Computed values

low-cristobalite SiO2(101) covered with OCH3 at an areal density of 4.9 nm⁻², surface O atom (bonded to H and Si; donating an H bond to N; 0.8 Å below the adsorbate-free surface's top heavy atom) beside reacted aniline (split into C7H9N (with CH3 from the slab, with no bond to the surface) and H (on O)), adsorption density 0.61 nm⁻²; r2SCAN on r2SCAN+rVV10 geometries (remark: other products may be lower); Bader effective charge of oxygen in the ground state: -1.52 e; q_Bader(O) with the core hole (hole charge included): -0.87 e